Relaxed structures from a DFT study of interstitial O near the interface of Si4O5N2 on Si(001)

They can include metastable forms and reference structures, such as a clean host or a free molecule. Learned potentials proposed many of the starting structures, and made any amorphous part.

A periodic cell (H6N22O55Si154, charge -1, net moment 1 μB), relaxed in HSE06:
237
Lattice="11.5491 0 0 0 11.5491 0 -0.5436 -0.5228 28.8671" pbc="T T T"
O 10.927 7.332 0.144
O 3.305 11.329 0.335
O 0.397 11.364 0.325
Si 10.305 11.424 0.511
Si 2.2 3.582 0.647
Si 9.313 3.852 0.57
O 5.147 6.048 0.606
Si 4.947 11.262 0.613
Si 4.577 7.561 0.66
Si 5.187 3.307 0.827
Si 9.488 7.47 0.986
Si 2.28 7.602 1.031
Si 1.851 11.366 1.129
Si 9.573 1.8 1.818
O 5.565 8.095 1.84
Si 5.47 5.257 2.042
Si 1.805 5.538 2.034
Si 9.563 9.59 1.972
Si 5.485 1.472 2.127
Si 1.849 1.847 2.23
Si 9.392 5.537 2.219
Si 5.54 9.683 2.286
Si 1.823 9.439 2.389
Si 7.587 1.732 3.259
Si 11.364 1.87 3.414
Si 7.401 5.617 3.413
Si 11.41 5.57 3.431
Si 7.622 9.665 3.393
Si 3.655 5.576 3.516
Si 11.346 9.468 3.525
Si 3.705 1.736 3.631
Si 3.697 9.581 3.743
Si 7.503 3.66 4.731
Si 7.504 7.621 4.704
Si 7.587 -0.051 4.82
Si 11.37 -0.087 4.789
Si 11.363 7.509 4.815
Si 3.707 3.696 4.919
Si 11.384 3.713 4.861
Si 3.704 7.529 4.879
Si 3.647 -0.087 5.057
Si 9.413 7.544 6.134
Si 5.665 -0.11 6.226
Si 9.482 -0.093 6.195
Si 1.752 3.692 6.238
Si 5.653 3.682 6.218
Si 9.419 3.709 6.162
Si 1.74 7.545 6.19
Si 5.647 7.568 6.186
Si 1.673 -0.103 6.26
Si 9.426 5.641 7.534
Si 1.712 9.485 7.539
Si 9.449 9.488 7.508
Si 1.728 1.792 7.619
Si 5.634 1.779 7.602
Si 9.458 1.804 7.576
Si 1.749 5.638 7.578
Si 5.654 5.639 7.552
Si 5.623 9.492 7.555
Si 3.684 1.763 8.928
Si 3.701 5.643 8.914
Si 7.544 5.647 8.941
Si 11.357 5.641 8.924
Si 3.652 9.503 8.873
Si 7.546 9.498 8.911
Si 11.36 9.494 8.905
Si 7.544 1.772 8.955
Si 11.367 1.789 8.966
Si -0.173 -0.155 10.316
Si 3.662 -0.163 10.288
Si 7.532 -0.156 10.325
Si -0.172 3.709 10.298
Si 3.686 3.692 10.262
Si 7.534 3.709 10.271
Si -0.172 7.594 10.272
Si 3.663 7.603 10.255
Si 7.542 7.591 10.282
Si 1.772 3.672 11.641
Si 5.609 3.714 11.616
Si 9.441 3.666 11.625
Si 9.471 7.616 11.637
Si 5.589 7.664 11.604
Si 1.765 -0.167 11.692
Si 5.571 -0.161 11.663
Si 9.461 -0.152 11.693
Si 1.747 7.564 11.655
Si 9.494 5.631 12.863
Si 5.534 5.71 12.859
Si 5.585 1.783 12.978
Si 9.436 1.775 13.05
Si 1.75 5.6 12.975
Si 1.744 1.764 13.056
Si 1.801 9.46 13.084
Si 5.621 9.513 13.11
Si 9.46 9.495 13.093
Si 7.517 5.777 14.048
Si -0.205 5.466 14.29
Si 3.683 5.694 14.324
Si -0.197 1.725 14.431
Si 7.472 1.713 14.376
Si 3.706 1.837 14.384
Si -0.141 9.427 14.427
Si 3.714 9.439 14.521
Si 7.556 9.609 14.521
Si 7.329 3.851 15.277
Si -0.12 7.383 15.597
Si 7.528 7.532 15.609
Si 3.789 -0.083 15.729
Si 3.598 3.809 15.726
Si -0.176 -0.206 15.808
Si -0.271 3.617 15.848
Si 3.707 7.473 15.919
Si 7.614 -0.035 16.053
H 1.787 1.887 16.615
Si 1.815 0.402 16.835
Si 9.048 3.832 16.764
Si 5.609 4.422 16.773
Si 9.474 7.048 16.814
Si 1.668 6.849 17.029
Si 5.77 6.772 16.954
Si 1.708 4.373 17.085
Si 5.551 -0.1 17.311
N 9.281 5.391 17.436
Si 9.667 -0.081 17.474
O 8.256 2.724 17.76
O 5.242 10.052 18.174
O 5.99 3.89 18.307
O 9.345 10.144 18.335
N 5.621 1.276 18.425
O 1.371 7.602 18.449
N 9.76 7.581 18.442
O 6.273 6.9 18.509
O 10.164 1.047 18.556
Si 6.857 2.548 18.594
O 2.014 3.803 18.598
Si 9.697 5.959 18.983
Si 1.82 0.158 19.13
Si 9.366 8.926 19.413
O 11.087 5.313 19.508
Si 4.327 9.873 19.548
N 0.781 10.43 19.492
N 3.48 -0.152 19.591
O 3.392 8.55 19.618
Si 4.506 1.241 19.788
N 0.983 1.556 19.807
Si 7.128 7.028 19.888
Si 1.895 2.989 20.012
Si 1.915 7.887 19.96
N 7.758 8.632 19.983
Si 10.837 1.236 20.06
O 7.34 2.294 20.104
N 8.466 5.887 20.145
N 3.463 2.469 20.536
O 1.723 6.402 20.664
O 10.298 9.088 20.718
O 7.52 -0.33 20.787
O 5.371 9.699 20.773
O 10.087 2.432 20.891
Si 0.438 5.421 20.866
H 6.131 6.802 20.939
O 10.634 -0.055 20.96
Si 6.976 9.715 21.031
Si 0.069 10.09 21.05
O 1.156 3.968 21.102
O 1.202 8.792 21.052
Si 7.007 1.147 21.225
N 5.326 1.095 21.337
Si 9.005 5.601 21.745
N 10.748 5.809 22.039
H 2.848 0.523 22.103
Si 3.847 1.588 22.057
O 8.617 4.114 22.24
Si 9.223 2.614 22.259
O 7.939 1.627 22.453
O 8.099 6.658 22.581
O 7.272 9.238 22.569
O 0.639 10.58 22.588
Si 7.221 7.799 23.3
O 5.64 7.395 23.372
O 3.962 2.06 23.621
O 10.134 2.396 23.569
H 1.272 4.735 23.739
Si 10.962 6.156 23.712
O 10.791 7.738 24.061
Si 1.032 10.941 24.093
N 0.859 5.456 24.314
O 3.243 8.086 24.324
O 2.539 -0.033 24.394
H 7.093 4.383 24.362
O 9.653 5.54 24.472
O 0.086 0.569 24.692
Si 4.714 7.511 24.689
Si 3.601 1.073 24.902
N 7.823 7.762 24.91
Si 10.497 1.663 24.952
N 0.888 9.502 25.048
N 7.124 4.966 25.185
Si 8.392 6.111 25.308
Si 10.924 8.774 25.305
O 4.936 0.311 25.422
O 4.617 6.039 25.399
O 9.788 9.912 25.44
Si 2.194 8.522 25.499
O 9.228 0.924 25.644
N 5.376 8.631 25.819
O 10.987 2.812 25.975
Si 1.353 5.571 25.958
Si 7.056 8.847 26.025
N 7.276 10.568 26.033
O 3.063 1.997 26.12
Si 5.754 5.163 26.182
O 1.809 7.101 26.191
Si 8.912 11.014 26.253
O 2.487 4.505 26.409
O 2.951 9.386 26.629
Si 5.934 -0.064 26.653
O 10.912 7.94 26.695
N 5.114 3.696 26.812
N 8.884 6.197 26.934
Si 3.416 3.319 27.01
N 0.01 5.28 27.007
Si 4.439 9.117 27.158
O 6.482 1.306 27.328
Si -0.4 3.642 27.338
O 6.313 6.044 27.438
Si 10.475 6.549 27.405
O 7.449 8.401 27.545
Si 6.08 2.764 27.939
Si 7.643 6.824 27.937
N 5.087 10.552 27.872
O 9.226 10.993 27.853
O 0.712 2.867 28.209
O 4.359 7.922 28.231
O 9.886 3.619 28.316
O 7.431 3.439 28.51
H 1.224 7.309 28.539
N 3.19 3.011 28.726

A periodic cell (H6N22O55Si154, charge -1, net moment 1 μB), relaxed in HSE06:
237
Lattice="11.5491 0 0 0 11.5491 0 -0.5436 -0.5228 28.8671" pbc="T T T"
O 10.924 7.341 0.145
O 3.302 11.326 0.337
O 0.393 11.36 0.327
Si 10.3 11.421 0.51
Si 2.205 3.58 0.639
Si 9.31 3.858 0.591
O 5.15 6.049 0.608
Si 4.945 11.26 0.615
Si 4.574 7.558 0.661
Si 5.199 3.312 0.826
Si 9.483 7.467 0.985
Si 2.275 7.599 1.031
Si 1.847 11.362 1.13
Si 9.568 1.797 1.821
O 5.559 8.094 1.843
Si 5.469 5.259 2.047
Si 1.797 5.534 2.031
Si 9.555 9.588 1.972
Si 5.483 1.473 2.124
Si 1.844 1.846 2.224
Si 9.376 5.543 2.233
Si 5.534 9.681 2.29
Si 1.818 9.435 2.39
Si 7.582 1.729 3.261
Si 11.361 1.867 3.413
Si 7.39 5.622 3.426
Si 11.402 5.567 3.431
Si 7.616 9.664 3.395
Si 3.647 5.572 3.515
Si 11.338 9.463 3.524
Si 3.7 1.735 3.627
Si 3.69 9.577 3.745
Si 7.496 3.657 4.734
Si 7.495 7.623 4.713
Si 7.582 -0.053 4.822
Si 11.355 7.504 4.817
Si 11.365 11.458 4.788
Si 3.701 3.693 4.918
Si 11.378 3.709 4.862
Si 3.696 7.524 4.88
Si 3.641 -0.088 5.054
Si 9.406 7.539 6.139
Si 9.476 -0.097 6.196
Si 1.746 3.687 6.238
Si 5.645 3.677 6.218
Si 9.412 3.703 6.164
Si 1.733 7.539 6.191
Si 5.637 7.564 6.19
Si 5.657 11.435 6.225
Si 1.667 -0.108 6.258
Si 9.418 5.634 7.539
Si 1.706 9.479 7.538
Si 9.442 9.485 7.512
Si 1.721 1.786 7.618
Si 5.625 1.773 7.601
Si 9.451 1.798 7.578
Si 1.743 5.631 7.579
Si 5.646 5.632 7.553
Si 5.614 9.489 7.556
Si 3.677 1.755 8.927
Si 3.695 5.635 8.915
Si 7.532 5.636 8.946
Si 11.351 5.633 8.926
Si 3.645 9.497 8.873
Si 7.536 9.493 8.913
Si 11.354 9.488 8.906
Si 7.534 1.764 8.954
Si 11.362 1.782 8.965
Si -0.178 -0.162 10.317
Si 3.653 -0.17 10.287
Si 7.521 -0.161 10.327
Si -0.178 3.7 10.299
Si 3.681 3.682 10.262
Si 7.52 3.694 10.278
Si -0.177 7.587 10.272
Si 3.656 7.595 10.254
Si 7.53 7.583 10.281
Si 1.768 3.663 11.639
Si 5.595 3.696 11.628
Si 9.433 3.653 11.623
Si 9.461 7.604 11.631
Si 5.579 7.656 11.608
Si 1.759 -0.176 11.693
Si 5.558 -0.168 11.666
Si 9.454 -0.16 11.69
Si 1.744 7.556 11.654
Si 9.485 5.619 12.856
Si 5.524 5.699 12.859
Si 5.563 1.764 12.999
Si 1.75 5.59 12.971
Si 1.741 1.757 13.056
Si 9.432 1.764 13.051
Si 1.798 9.451 13.085
Si 5.609 9.508 13.114
Si 9.447 9.484 13.082
Si 7.509 5.768 14.042
Si -0.21 5.447 14.273
Si 3.678 5.685 14.329
Si -0.195 1.716 14.43
Si 7.467 1.701 14.376
Si 3.68 1.825 14.417
Si -0.154 9.401 14.409
Si 3.707 9.435 14.533
Si 7.549 9.603 14.516
Si 7.318 3.84 15.268
Si -0.124 7.357 15.578
Si 7.519 7.526 15.599
Si 3.592 3.811 15.746
Si -0.194 -0.233 15.782
Si 3.759 -0.098 15.77
Si -0.265 3.611 15.843
Si 3.701 7.463 15.921
Si 7.61 -0.044 16.054
Si 9.05 3.822 16.737
H 1.728 1.77 16.826
Si 5.615 4.424 16.784
Si 9.467 7.038 16.794
Si 1.765 0.271 16.907
Si 5.767 6.778 16.957
Si 1.654 6.889 17.044
Si 1.697 4.381 17.099
Si 5.56 -0.087 17.318
N 9.248 5.383 17.407
Si 9.677 -0.088 17.463
O 8.278 2.711 17.743
O 5.293 10.061 18.183
O 6.025 3.903 18.315
N 5.648 1.298 18.423
N 9.753 7.558 18.425
O 1.33 7.79 18.357
O 9.445 10.137 18.356
O 10.211 1.053 18.522
O 6.277 6.93 18.509
Si 6.889 2.555 18.591
O 1.994 3.718 18.572
Si 9.665 5.934 18.959
Si 1.862 0.034 19.228
Si 9.407 8.899 19.411
O 11.035 5.256 19.477
N 3.549 -0.126 19.588
O 3.381 8.617 19.622
Si 4.372 9.886 19.552
N 1.077 10.127 19.669
Si 4.54 1.276 19.79
N 1.027 1.469 19.864
Si 7.134 7.047 19.887
Si 1.788 8.206 19.9
Si 10.863 1.195 20.039
Si 1.899 2.965 20.018
N 7.799 8.643 19.986
O 7.389 2.294 20.096
N 8.449 5.883 20.138
O 1.567 6.599 20.501
N 3.475 2.476 20.55
O 10.388 8.985 20.702
O 7.553 -0.323 20.795
O 10.641 -0.154 20.838
Si 0.435 5.495 20.791
O 5.412 9.699 20.779
O 10.133 2.368 20.906
H 6.134 6.849 20.94
O 1.198 4.048 21.038
Si 7.013 9.721 21.037
Si 0.07 10.053 21.148
Si 7.043 1.159 21.225
N 5.364 1.131 21.335
O 1.298 8.83 21.361
Si 9.019 5.6 21.732
N 10.755 5.833 22.013
H 2.907 0.498 22.106
Si 3.877 1.591 22.062
O 8.668 4.1 22.22
Si 9.265 2.6 22.265
O 7.971 1.627 22.459
O 8.097 6.639 22.579
O 7.311 9.234 22.57
O 0.493 10.696 22.672
Si 7.233 7.793 23.297
O 5.648 7.409 23.367
O 3.974 2.061 23.626
O 10.174 2.37 23.575
H 1.365 4.851 23.693
Si 10.972 6.169 23.689
O 10.791 7.753 24.048
Si 1.007 10.977 24.161
N 0.861 5.468 24.312
O 3.247 8.086 24.326
O 2.529 -0.018 24.396
H 7.101 4.382 24.353
O 9.67 5.549 24.461
Si 4.719 7.511 24.683
O 0.107 0.601 24.835
Si 3.603 1.078 24.906
N 7.831 7.757 24.909
Si 10.482 1.677 24.993
N 0.889 9.506 25.061
N 7.137 4.961 25.179
Si 8.405 6.106 25.302
Si 10.922 8.778 25.3
O 4.93 0.303 25.426
O 4.628 6.033 25.383
O 9.789 9.922 25.433
Si 2.199 8.526 25.501
O 9.197 0.928 25.64
N 5.38 8.623 25.822
O 10.904 2.852 26.01
Si 1.358 5.58 25.956
Si 7.059 8.839 26.023
N 7.272 10.56 26.033
O 3.068 2.004 26.122
Si 5.764 5.16 26.171
O 1.818 7.108 26.2
Si 8.905 11.014 26.251
O 2.496 4.514 26.406
O 2.959 9.394 26.627
Si 5.932 -0.071 26.654
O 10.905 7.946 26.69
N 5.122 3.696 26.808
N 8.891 6.188 26.931
Si 3.422 3.328 27.009
N 0.021 5.295 27.012
Si 4.443 9.112 27.159
O 6.477 1.3 27.328
Si -0.402 3.667 27.364
O 6.317 6.041 27.431
Si 10.477 6.557 27.406
O 7.458 8.395 27.542
O 9.225 10.994 27.85
Si 6.091 2.765 27.934
Si 7.648 6.816 27.931
N 5.09 10.546 27.877
O 0.732 2.869 28.187
O 4.355 7.918 28.232
O 9.931 3.671 28.401
O 7.461 3.426 28.481
H 1.223 7.311 28.539
N 3.201 3.017 28.726

A periodic cell (H6N22O55Si154, charge -2), relaxed in HSE06:
237
Lattice="11.5491 0 0 0 11.5491 0 -0.5436 -0.5228 28.8671" pbc="T T T"
O 10.938 7.342 0.127
O 3.314 11.336 0.338
O 0.403 11.367 0.329
Si 10.31 11.427 0.511
Si 2.216 3.594 0.632
Si 9.328 3.865 0.576
O 5.164 6.06 0.607
Si 4.958 11.269 0.609
Si 4.588 7.569 0.657
Si 5.206 3.323 0.82
Si 9.499 7.472 0.967
Si 2.287 7.609 1.023
Si 1.859 11.371 1.129
Si 9.578 1.806 1.816
O 5.56 8.1 1.853
Si 5.48 5.267 2.044
Si 1.808 5.545 2.026
Si 9.568 9.589 1.967
Si 5.49 1.483 2.119
Si 1.854 1.858 2.219
Si 9.393 5.55 2.22
Si 5.542 9.691 2.289
Si 1.829 9.442 2.386
Si 7.59 1.737 3.256
Si 11.37 1.874 3.409
Si 7.405 5.627 3.417
Si 11.413 5.575 3.427
Si 7.627 9.667 3.39
Si 3.657 5.58 3.511
Si 11.349 9.469 3.52
Si 3.708 1.742 3.624
Si 3.699 9.586 3.745
Si 7.503 3.664 4.73
Si 7.503 7.627 4.708
Si 11.37 -0.085 4.784
Si 7.587 -0.049 4.816
Si 11.362 7.511 4.814
Si 3.705 3.7 4.915
Si 11.384 3.716 4.858
Si 3.702 7.531 4.878
Si 3.645 -0.08 5.053
Si 9.412 7.544 6.136
Si 5.662 -0.11 6.222
Si 9.48 -0.092 6.192
Si 1.749 3.692 6.236
Si 5.65 3.682 6.216
Si 9.418 3.708 6.162
Si 1.738 7.544 6.189
Si 5.643 7.568 6.187
Si 1.67 -0.102 6.257
Si 9.42 5.638 7.536
Si 1.706 9.484 7.536
Si 9.443 9.489 7.509
Si 1.72 1.791 7.618
Si 5.627 1.777 7.599
Si 9.452 1.803 7.576
Si 1.743 5.636 7.578
Si 5.647 5.636 7.552
Si 5.616 9.493 7.553
Si 3.676 1.758 8.926
Si 3.694 5.638 8.914
Si 7.535 5.64 8.943
Si 11.351 5.635 8.926
Si 3.644 9.499 8.871
Si 7.537 9.496 8.911
Si 11.353 9.491 8.905
Si 7.535 1.767 8.954
Si 11.36 1.784 8.967
Si -0.182 -0.161 10.319
Si 3.648 -0.169 10.287
Si 7.518 -0.159 10.328
Si -0.183 3.702 10.302
Si 3.675 3.685 10.261
Si 7.519 3.7 10.276
Si -0.181 7.589 10.272
Si 3.652 7.598 10.253
Si 7.528 7.586 10.28
Si 1.763 3.661 11.643
Si 5.591 3.7 11.622
Si 9.427 3.654 11.626
Si 9.457 7.607 11.633
Si 5.575 7.657 11.605
Si 1.753 -0.177 11.697
Si 5.552 -0.168 11.664
Si 9.449 -0.16 11.694
Si 1.737 7.557 11.655
Si 9.477 5.622 12.859
Si 5.512 5.701 12.859
Si 5.554 1.769 12.99
Si 1.738 5.59 12.972
Si 1.732 1.754 13.062
Si 9.425 1.763 13.056
Si 1.787 9.449 13.091
Si 5.6 9.507 13.113
Si 9.442 9.484 13.089
Si 7.497 5.767 14.041
Si -0.22 5.451 14.279
Si 3.664 5.686 14.33
Si -0.205 1.71 14.439
Si 7.451 1.691 14.372
Si 3.678 1.819 14.414
Si -0.163 9.404 14.425
Si 3.699 9.43 14.535
Si 7.536 9.603 14.517
Si 7.305 3.832 15.257
Si -0.133 7.356 15.592
Si 7.499 7.524 15.599
Si 3.569 3.807 15.74
Si -0.187 -0.23 15.8
Si 3.748 -0.103 15.764
Si -0.276 3.611 15.845
Si 3.674 7.459 15.929
Si 7.591 -0.048 16.059
H 1.751 1.785 16.735
Si 9.032 3.814 16.734
Si 5.597 4.412 16.767
Si 9.445 7.033 16.792
Si 1.775 0.293 16.919
Si 5.742 6.765 16.951
Si 1.681 4.386 17.114
Si 1.631 6.908 17.091
Si 5.531 -0.117 17.335
N 9.218 5.377 17.398
Si 9.659 -0.104 17.467
O 8.258 2.697 17.73
O 5.249 10.035 18.199
O 6.006 3.886 18.293
O 9.337 10.102 18.289
N 5.628 1.281 18.419
N 9.716 7.551 18.419
O 1.304 7.843 18.357
O 6.241 6.885 18.504
O 10.168 0.996 18.565
Si 6.867 2.538 18.581
O 1.98 3.68 18.556
Si 9.639 5.929 18.954
Si 1.8 -0.041 19.229
Si 9.347 8.902 19.394
O 11 5.235 19.461
N 3.517 -0.128 19.578
Si 4.318 9.88 19.585
O 3.333 8.62 19.721
N 1.062 10.102 19.695
Si 4.503 1.26 19.783
N 0.999 1.437 19.848
Si 7.096 7.028 19.883
Si 1.862 2.927 20.008
Si 1.687 8.296 19.955
N 7.73 8.63 19.955
Si 10.853 1.141 20.078
O 7.366 2.296 20.087
N 8.423 5.877 20.135
O 1.609 6.528 20.393
N 3.449 2.469 20.547
Si 0.45 5.493 20.746
O 10.256 9.052 20.694
O 7.534 -0.323 20.779
O 5.383 9.718 20.801
O 10.656 -0.16 20.947
O 10.107 2.349 20.897
H 6.104 6.817 20.942
O 1.154 4.013 21.015
Si 6.986 9.72 21.02
Si 0.094 9.984 21.143
Si 7.022 1.157 21.215
N 5.344 1.131 21.329
O 0.998 8.564 21.438
Si 9.027 5.597 21.718
N 10.76 5.84 21.986
H 2.89 0.504 22.127
Si 3.859 1.595 22.055
O 8.672 4.1 22.222
Si 9.252 2.591 22.253
O 7.945 1.632 22.452
O 8.104 6.627 22.587
O 7.313 9.235 22.554
O 0.632 10.677 22.649
Si 7.245 7.798 23.28
O 5.658 7.414 23.366
O 3.979 2.073 23.623
O 10.154 2.361 23.57
H 1.549 5.18 23.625
Si 10.985 6.206 23.649
O 10.764 7.785 24.025
Si 1.05 10.97 24.143
H 7.118 4.395 24.336
N 0.875 5.514 24.301
O 3.256 8.087 24.338
O 2.564 -0.022 24.439
O 9.708 5.565 24.462
Si 4.733 7.521 24.679
O 0.123 0.589 24.805
Si 3.625 1.094 24.905
N 7.841 7.766 24.898
Si 10.505 1.668 24.97
N 0.905 9.508 25.073
N 7.16 4.967 25.167
Si 8.429 6.118 25.278
Si 10.935 8.786 25.282
O 4.963 0.335 25.429
O 4.647 6.04 25.379
O 9.801 9.926 25.443
Si 2.211 8.53 25.513
O 9.225 0.935 25.654
N 5.396 8.634 25.818
Si 1.37 5.597 25.943
O 10.945 2.841 25.99
Si 7.077 8.85 26.011
N 7.29 10.571 26.035
O 3.09 2.015 26.128
Si 5.787 5.168 26.159
O 1.857 7.112 26.234
Si 8.923 11.021 26.253
O 2.509 4.528 26.398
O 2.975 9.402 26.637
Si 5.954 -0.056 26.654
O 10.925 7.942 26.67
N 5.14 3.708 26.804
N 8.901 6.194 26.915
Si 3.437 3.345 27
N 0.029 5.295 26.99
Si 4.463 9.124 27.155
O 6.502 1.31 27.342
Si -0.387 3.665 27.339
O 6.331 6.047 27.425
Si 10.488 6.558 27.383
O 7.473 8.403 27.532
Si 6.102 2.776 27.931
Si 7.664 6.824 27.913
N 5.107 10.56 27.876
O 9.231 10.998 27.857
O 0.739 2.879 28.188
O 4.387 7.935 28.239
O 9.933 3.661 28.366
O 7.463 3.445 28.492
H 1.23 7.324 28.534
N 3.211 3.036 28.722
